Computed values

Within r²SCAN+U, FeMg$_3$O$_8$Si$_2$ (space group P2$_1$/c) is found to have a Fe-site V$_{zz}$ of 18.5 ×10²¹ V/m², a Fe-site field-gradient asymmetry parameter of 0.23, a Si-site V$_{zz}$ of 1.51 ×10²¹ V/m² and a Si-site field-gradient asymmetry parameter of 0.99.
Within r²SCAN+rVV10, C$_{12}$H$_{16}$ClN$_3$O$_2$S (space group P$\bar{1}$) is found to have a S-site V$_{zz}$ of 18.3 ×10²¹ V/m², a S-site field-gradient asymmetry parameter of 0.86, a magnitude of e²qQ/h at the S site of 30.8 MHz, a highest NQR transition frequency for S of 17.2 MHz, a Cl-site V$_{zz}$ of 35.1 ×10²¹ V/m² and a Cl-site field-gradient asymmetry parameter of 0.13.
Within r2SCAN, Fe$_{15}$Mn$_2$Sm$_2$ (space group R$\bar{3}$m) is found to have a Mn-site V$_{zz}$ of 5.51 ×10²¹ V/m², a Mn-site field-gradient asymmetry parameter of 0.00, a magnitude of e²qQ/h at the Mn site of 43.9 MHz and a highest NQR transition frequency for Mn of 13.2 MHz.
Within r2SCAN, Rb3TaH8 (space group C2/c) is found to have a Ta-site V$_{zz}$ of -38.4 ×10²¹ V/m², a Ta-site field-gradient asymmetry parameter of 0.04, a magnitude of e²qQ/h at the Ta site of 2943 MHz and a highest NQR transition frequency for Ta of 631 MHz.
GeNb$_2$Pd$_8$ (space group Immm) was studied in r2SCAN, where its Nb-site V$_{zz}$ equals -6.44 ×10²¹ V/m², its Nb-site field-gradient asymmetry parameter equals 0.06, its magnitude of e²qQ/h at the Nb site equals 49.8 MHz, its highest NQR transition frequency for Nb equals 8.30 MHz, its Ge-site V$_{zz}$ equals 9.52 ×10²¹ V/m² and its Ge-site field-gradient asymmetry parameter equals 0.70.
Within r2SCAN, orthorhombic CuNb$_2$O$_6$ is found to have a Cu-site V$_{zz}$ of -15.8 ×10²¹ V/m², a Cu-site field-gradient asymmetry parameter of 0.03, a magnitude of e²qQ/h at the Cu site of 84.2 MHz, a highest NQR transition frequency for Cu of 42.1 MHz, a Nb-site V$_{zz}$ of 3.95 ×10²¹ V/m² and a Nb-site field-gradient asymmetry parameter of 0.29.
Within r2SCAN, Ca$_2$O$_{13}$Si$_3$Y$_3$ (space group P6$_3$/m) is found to have a Si-site V$_{zz}$ of -1.29 ×10²¹ V/m² and a Si-site field-gradient asymmetry parameter of 0.98.
Within r2SCAN, AlCuGaZr (space group Pmmm) is found to have an Al-site V$_{zz}$ of 2.80 ×10²¹ V/m², an Al-site field-gradient asymmetry parameter of 0.41, a magnitude of e²qQ/h at the Al site of 9.92 MHz and a highest NQR transition frequency for Al of 2.88 MHz.
CF$_6$NS$_3$Sb (space group P$\bar{1}$) was studied in r²SCAN+rVV10, where its N-site V$_{zz}$ equals -7.50 ×10²¹ V/m², its N-site field-gradient asymmetry parameter equals 0.19, its magnitude of e²qQ/h at the N site equals 3.71 MHz and its highest NQR transition frequency for N equals 2.95 MHz.
Hf$_2$Ni$_3$Rh$_3$ (space group Pmmm) was studied in r2SCAN, where its Hf-site V$_{zz}$ equals 2.08 ×10²¹ V/m², its Hf-site field-gradient asymmetry parameter equals 0.47, its magnitude of e²qQ/h at the Hf site equals 170 MHz and its highest NQR transition frequency for Hf equals 35.5 MHz.
La4NiO8 (space group Cmmm) was studied in r²SCAN+U, where its Ni-site V$_{zz}$ equals 12.3 ×10²¹ V/m², its Ni-site field-gradient asymmetry parameter equals 0.01, its magnitude of e²qQ/h at the Ni site equals 48.2 MHz and its highest NQR transition frequency for Ni equals 24.1 MHz.
Within r2SCAN, AgAlLa$_3$ (space group C2/m) is found to have an Ag-site V$_{zz}$ of -3.92 ×10²¹ V/m², an Ag-site field-gradient asymmetry parameter of 0.87, an Al-site V$_{zz}$ of 0.63 ×10²¹ V/m², an Al-site field-gradient asymmetry parameter of 0.54, a magnitude of e²qQ/h at the Al site of 2.24 MHz and a highest NQR transition frequency for Al of 0.639 MHz.